Calculated properties

## Fm-3m ScN(100) on Cc Ga2S3(010)
r²SCAN+rVV10 with HSE06 band edges results
VBM of ScN relative to Ga2S3: 1.86 eV
CBM of ScN relative to Ga2S3: -0.20 eV